InGaZnO4 in a low-density amorphous state at 4.75 g/cm³, O atom (bonded to 1 In, 1 Ga and 1 Zn at 1.84 to 2.09 Å) (the lower in coupling of 2 such), quenched structure 2, no defects
functional: DFT-r2SCAN
remark: such values missed their lab check; a learned potential made the glass
¹⁷O QCC (C_Q): -3.44 MHz
quadrupolar asymmetry parameter ηQ: 0.63

SiCl2/α-cristobalite SiO2(101), surface groups: 2.4 OSiMe3 nm⁻² + 2.4 OH nm⁻², coverage 0.61 per nm², reacted: SiCH3Cl2 (with CH3 from the surface, on Si)
functional: ωB97M-V//r2SCAN+rVV10
remark: not checked against measurements; one of several forms of this termination; other products may be lower
reactive adsorption energy relative to the gas-phase molecule (negative = exothermic): -1.81 eV

clean α-Al2O3(0001) surface, O atom (bonded to C, and to Al of the surface) of intact adsorbed acetic acid, coverage = 0.73/nm2
functional: HSE06 ΔSCF on r2SCAN+rVV10 geometries
remark: at best metastable, as a reacted form is lower; less sure, as electrons probably drifted into a level that the hole pulls down
O 1s binding energy (referenced to the vacuum level of the adsorbate-free surface, calibrated to one measured line): 539.33 eV
O 1s chemical shift referenced to the substrate's own O 1s line: 4.10 eV

Si, interstitial O diffusion, path: the lowest for long-range travel, charge 0
functional: DFT-HSE06
remark: the same calculation in r2SCAN missed its lab check
activation volume for migration (positive when the barrier increases with pressure): -7.5 Å³
dE_m/dε for in-plane biaxial strain, (001) plane (ε > 0 in tension, min. over orientations): 25 meV/%
biaxial strain sensitivity of the activation energy for migration, (001) plane, tension positive, signed maximum over orientations: 123 meV/%
lowest (signed) strain coefficient of the migration energy among orientations, under uniaxial tension along [110]: 12 meV/%
highest change in migration barrier per unit tensile strain over all orientations, uniaxial stress along [110]: 87 meV/%

SiH3 adsorbed on fluorinated monoclinic HfO2(-111), with 18.3 F per nm², coverage 0.76 per nm², intact
functional: r2SCAN+rVV10
remark: the surface is metastable, as it has a lower form; a bond of the surface opens
sum of the net atomic Bader charges over the adsorbate: 0.92 e
shift in the local vacuum level above the surface upon adsorption: -0.69 eV
magnitude of the net Hirshfeld spin moment on the adsorbate: 0.00 μB

decomposition of surface-bound NHNH to 2 surface-bound NH fragments on the Ru(10-11) facet
functional: rev-vdW-DF2
remark: this method missed its lab check
Ea from the adsorbed reactant: 0.57 eV
transition-state level on the energy profile, with the gas-phase reactant as zero: -2.84 eV

zirconium silicide (ZrSi2) (Cmcm, #63), [001](010) slip, cut between planes with d = 1.54 Å, axes chosen so that b > a > c
functional: PBEsol on r2SCAN geometries
remark: not checked against measurements
unstable stacking fault energy γ_usf with relaxation only normal to the slip plane: 2388 mJ/m²

phosphosilicate glass with one P to eight Si (modelled as Si32P4O74), reaction Si-O + NH3 → Si-NH2 + H-O of one molecule with one Si-O bond, at one 1.61 Å bond picked as typical, with the attacked Si bonded to 4 O, and the leaving O to 2 Si at an angle of 156° to the bond
functional: transition-state theory on r2SCAN+rVV10
remark: not checked against measurements; the glass is a bond-switching model; rough, as the saddle's unstable mode wasn't resolved; the attacked bond doesn't fully break; a higher saddle may lie on the way; no tunnelling or back reaction
decadic logarithm of the kinetic prefactor in s⁻¹ with the zero-point vibrational term at 900 °C: 11.7